DFT results

r2SCAN predicts that ScPt3B in P4/nmm has a volume per atom of 15 Å³ per atom.
r2SCAN predicts that trigonal Y7In2CN4 in P-3m1 has a bulk modulus K of 106 GPa.
r2SCAN gives the tetragonal Ta5As4 (120) surface in I4/m a workfunction of 3.9 eV.
r2SCAN predicts that monoclinic Zn5Ga16O2N18 in Cm has a volume per atom of 13 Å³ per atom.
r2SCAN predicts that Cd3V2O8 in P21/c has a volume per atom of 14 Å³ per atom.
r2SCAN gives tetragonal Tb2MnVO8 in I-4m2 (remark: 4f levels left out) a calculated E_g of 1.6 eV.
PBEsol predicts that monoclinic Li6C3Cl2 in C2/m has a rigidity modulus of 11 GPa and an E of 29 GPa.
r2SCAN predicts that triclinic MnSi3P5 in P1 (remark: without LO-TO splitting) has a highest phonon wavenumber at q = 0 (without LO–TO splitting) of 525 cm^-1.